DFT results

We ran r2SCAN meta-GGA on the (11-20) surface of α-Ti in P63/mmc (remark: on (11−20), with the saddle 0.67 eV below the gas) and found that its dissociative adsorption barrier of gas-phase H2O (r2SCAN) is 0.00 eV. When the LaBiTe (001) surface in P4/nmm is calculated with r2SCAN meta-GGA (remark: on (001), O next to La, H to Te), the dissociative adsorption barrier of gas-phase H2O (r2SCAN) is 0.61 eV, the r²SCAN barrier height ΔE‡ for dissociating adsorbed H2O is 1.40 eV, the TS energy for H2O bond scission calculated with the r2SCAN meta-GGA is 0.614 eV and the r2SCAN dissociative adsorption energy of H2O (adjacent fragments) is 0.39 eV. We ran r2SCAN meta-GGA on the Mg2Ag5Sn (112) surface in P4/mmm (remark: on (112), O next to Mg, H to Ag) and found that its dissociative adsorption barrier of gas-phase H2O (r2SCAN) is 0.35 eV, its r²SCAN barrier height ΔE‡ for dissociating adsorbed H2O is 1.03 eV and its TS energy for H2O bond scission calculated with the r2SCAN meta-GGA is 0.35 eV. When the Pd5B (110) surface in P21/c is calculated with r2SCAN meta-GGA (remark: on (110), O next to B, H to Pd), the dissociative adsorption barrier of gas-phase H2O (r2SCAN) is 0.20 eV, the r²SCAN barrier height ΔE‡ for dissociating adsorbed H2O is 0.88 eV, the TS energy for H2O bond scission calculated with the r2SCAN meta-GGA is 0.197 eV and the r2SCAN dissociative adsorption energy of H2O (adjacent fragments) is -0.75 eV. When the ZrPtZn (001) surface in Cmcm is calculated with r2SCAN meta-GGA (remark: on (001), with the saddle 0.62 eV below the gas), the dissociative adsorption barrier of gas-phase H2O (r2SCAN) is 0.00 eV. When the LuNiRu (011) surface in Imma is calculated with r2SCAN meta-GGA (remark: on (011), with the saddle 0.93 eV below the gas), the dissociative adsorption barrier of gas-phase H2O (r2SCAN) is 0.00 eV. When the (001) surface of TmFe2B2 in I4/mmm is calculated with the study of a molecule's splitting in DFT (r²SCAN, on a path from the gas that only a learned potential relaxed) (remark: on (001)), the dissociative adsorption barrier of gas-phase H2O (r2SCAN) is 0.00 eV. We ran r2SCAN meta-GGA on the (010) surface of HfTi2AlN in Cmcm (remark: on (010), with the saddle 0.97 eV below the gas) and found that its dissociative adsorption barrier of gas-phase H2O (r2SCAN) is 0.00 eV. We ran r2SCAN meta-GGA on the (110) surface of Ti7Sn4 in C2/m (remark: on (110), with the saddle 0.79 eV below the gas) and found that its dissociative adsorption barrier of gas-phase H2O (r2SCAN) is 0.00 eV. We ran r2SCAN meta-GGA on the (001) surface of MoSi2-type Hf2Cu in I4/mmm (remark: on (001), with the saddle 0.44 eV below the gas) and found that its dissociative adsorption barrier of gas-phase H2O (r2SCAN) is 0.00 eV. We ran r2SCAN meta-GGA on the Ta4GeB (001) surface in P4/nbm (remark: on (001), with the saddle 0.67 eV below the gas) and found that its dissociative adsorption barrier of gas-phase H2O (r2SCAN) is 0.00 eV. We ran r2SCAN meta-GGA on the ZrTi2N (100) surface in Cmmm (remark: on (100), with the saddle 0.72 eV below the gas) and found that its dissociative adsorption barrier of gas-phase H2O (r2SCAN) is 0.00 eV.